Q: What does r²SCAN give for YMgFe₂ in P6₃/mmc?
A: The density is 4.84 g/cm3, the E_compound − E_competing phases is 356 meV/atom, the cohesion energy is 3.49 eV per atom and the N(E_F) is 0.76 per eV per atom.

Task: estimate the r2SCAN+rVV10 result for CsSr₄YAs₄ in P2₁/c.
Answer: volume per atom 32.7 Å³/atom

Task: estimate the r²SCAN result for Ca₄AuSb₃ in C2/m.
Answer: volume per atom 30.7 Å³/atom

Task: estimate the r²SCAN result for Mg₂Cr₅C₃ in Pm.
Answer: density 4.94 g/cm3, E_compound − E_competing phases 51 meV/atom, cohesion energy 4.32 eV per atom and N(E_F) 0.44 per eV per atom

Task: estimate the HSE06 fit to orders result for ScTiOsO₆ in P312 (transition: Néel).
Answer: HSE06 Weiss constant from a fit to ordered spin states -84 K

Q: What does r2SCAN+rVV10 give for Ag₅AlS₄ in P2₁?
A: The density is 5.91 g/cm3, the E_compound − E_competing phases is 44 meV/atom and the cohesion energy is 3.57 eV per atom.

Task: estimate the r2SCAN+rVV10 result for Y₂VTe₅ in Cmcm (remark: the magnetic order is undecided).
Answer: max. atomic moment 2.22 μ_B, J_s 0.12 T, unsigned degree of spin polarisation at E_F 62 % and energy change from FM to the most stable non-FM ordering 0.0 meV per magnetic atom

Task: estimate the r²SCAN result for TiCo₅Bi in P4/mmm (remark: the magnetic order is undecided).
Answer: net magnetic moment μ 0.96 μB per atom

Task: estimate the r²SCAN result for AgRuTaO₅ in P2₁/c.
Answer: density 8.33 g/cm3, E_compound − E_competing phases 54 meV/atom, cohesion energy 5.70 eV per atom and N(E_F) 0.12 per eV per atom

Q: What does r²SCAN give for SrV3Si2 in C2/m?
A: The max. atomic moment is 0.77 μ_B, the J_s is 0.00 T and the unsigned degree of spin polarisation at E_F is 0.00 %.

Q: What does r²SCAN give for TiTc3O12 in R3m?
A: The volume per atom is 13.5 Å³/atom.

Q: What does r²SCAN give for the (3-10) surface of Li2Mn2GaTe5 in P1?
A: The surface energy per unit area is 0.35 J/m2.

Q: What does r²SCAN give for Ta26Ge in Im-3m (no spin)?
A: The enthalpy of formation is -0.01 eV per atom.

Task: estimate the r2SCAN+rVV10 result for CoTa₂S₆ in P2₁/m.
Answer: volume per atom 18.7 Å³/atom

Q: What does PBEsol give for Sr7Ni2Pd15 in P-3m1?
A: The enthalpy of formation is -0.52 eV per atom.

Task: estimate the r2SCAN+U result for LuCuO₃ in P2₁2₁2.
Answer: enthalpy of formation -2.26 eV per atom

Q: What does r²SCAN give for Ta₂RhZn in P4/nmm (no spin)?
A: The density is 13.91 g/cm3, the cohesion energy is 5.99 eV per atom and the N(E_F) is 0.708 per eV per atom.

Task: estimate the r²SCAN result for ScZr₃N₅ in Pbam.
Answer: enthalpy of formation -1.83 eV per atom

Q: What does r2SCAN+U give for BaMo₂O₂(P₂O₇)₂ in P2₁/c (remark: the magnetic order is undecided)?
A: The net magnetic moment μ is 0.00 μB per atom.

Q: What does r2SCAN+rVV10 give for Nb₂SeS₂ in P2₁/c?
A: The enthalpy of formation is -1.25 eV per atom.

Task: estimate the r2SCAN+rVV10 result for LiHgIn₃Bi₄ in P4̄3m.
Answer: G-modulus 12 GPa and E-modulus 32 GPa

Q: What does r²SCAN give for Mn₃NiSi₄ in P2₁?
A: The G-modulus is 101 GPa and the E-modulus is 254 GPa.

Q: What does r²SCAN give for Ti₂FeGa in Fm3̄m?
A: The enthalpy of formation is -0.35 eV per atom.

Task: estimate the r2SCAN+U result for Ti₃Ru₂Ir₃Si₂O₂₀ in Cmmm (remark: the magnetic order is undecided).
Answer: net magnetic moment μ 0.08 μB per atom

Q: What does LDA give for FeRh₃Bi₁₂ in R3̄?
A: The net magnetic moment μ is 0.00 μB per atom.

Task: estimate the r²SCAN result for Sc₂Te₃(001) surface in Fddd.
Answer: surface energy per unit area 0.36 J/m2

Task: estimate the r²SCAN result for TaCoSi₂ in Pnnm.
Answer: density 9.56 g/cm3, E_compound − E_competing phases 46 meV/atom, cohesion energy 6.02 eV per atom and N(E_F) 0.45 per eV per atom

Q: What does r2SCAN+U give for CrReO₄ in C2/m?
A: The density is 8.13 g/cm3, the E_compound − E_competing phases is 0 meV/atom and the N(E_F) is 0.08 per eV per atom.

Q: What does r²SCAN give for beta-Nb₂C(213̄1) surface in P3̄1m?
A: The workfunction is 3.70 eV.

Q: What does r2SCAN+rVV10 give for Sr₃As₄O₁₂I₂ in P3̄?
A: The volume per atom is 17.2 Å³/atom.

Q: What does r²SCAN give for Ta₅Si₆ in P4/mbm?
A: The net magnetic moment μ is 0.00 μB per atom.

Task: estimate the r²SCAN result for Sr3O2(SO4) in P-1.
Answer: density 4.38 g/cm3, E_compound − E_competing phases 66 meV/atom and cohesion energy 5.12 eV per atom